First-principles data

r²SCAN+D3(BJ)-ATM gives a (10-10) slab of D019 WIr3 (9.5-Å-thick slab) a surface energy of 3.40 J/m2.

DFT (r2SCAN) predicts that a neutral Ag-on-Ca antisite (Ag_Ca) in CaYAgCu (F-43m, no. 216) (32-atom supercell) has a mean outward shift of the defect site's first shell of neighbours of -0.064 Å and a largest shift of a host atom of 0.087 Å.